{"formula": "sapphire (Al₂O₃)", "case": "Pb on the Al site, net magnetization 1 μB (q = 0), 0 μB (q = -1)", "xc": "r2SCAN meta-GGA", "remark": "this method missed its lab check", "(-1/0) thermodynamic transition level above the valence band edge [eV]": 3.55, "(-1/0) thermodynamic transition level below the conduction band edge [eV]": 3.60}